Formula; Functional; Remark; Inverse interface capacitance with relaxed ions [m²/F]; Added equivalent oxide thickness with relaxed ions [Å]
α-CaF2(111) on top of fcc Cu(111); r²SCAN+rVV10; "an idealized interface; this method failed its lab check"; -1.3; -0.5
pyrochlore-type La2Zr2O7(110) on top of CaF2-type NiSi2(110); r²SCAN+rVV10; "an idealized interface; this method failed its lab check"; 1.9; 0.6
cubic ZrO2(110) (distorted by relaxation) on top of 3C-Ag(110); r²SCAN+rVV10; "it rests on a soft mode; an idealized interface; this method failed its lab check"; 0.5; 0.2
I-42d SiO2(100) on Fm-3m Al(100); r²SCAN+rVV10; "an idealized interface; this method failed its lab check"; -2.2; -0.7
antiferroelectric PbZrO3(001) (distorted by relaxation) on top of cubic FeCo(110); r²SCAN+rVV10; "it rests on a soft mode; an idealized interface; this method failed its lab check"; 0.6; 0.2
Pnma LaScO3(100) on P42/mnm IrO2(100); r²SCAN+rVV10; "an idealized interface; this method failed its lab check"; 0.8; 0.3
cubic BaF2(111) on top of body-centered cubic W(111); r²SCAN+rVV10; "an idealized interface; this method failed its lab check"; 0.1; 0.0
C2/c Nb2O5(100) on P63mc MoN(11-20); r²SCAN+rVV10; "it rests on a soft mode; an idealized interface; this method failed its lab check"; -1.0; -0.3
cubic SrTiO3(100) (distorted by relaxation) on top of GdFeO3-type SrRuO3(010); r²SCAN+rVV10; "it rests on a soft mode; an idealized interface; this method failed its lab check"; 1.7; 0.6
monoclinic Al2O3(100) on top of cubic Fe(100); r²SCAN+rVV10; "an idealized interface; this method failed its lab check"; -0.5; -0.2
zinc-blende BN(110) on top of cubic CoSi2(110); r²SCAN+rVV10; "an idealized interface; this method failed its lab check"; -1.3; -0.4
tetragonal LaOF(001) on top of cubic RuAl(100); r²SCAN+rVV10; "an idealized interface; this method failed its lab check"; 0.2; 0.1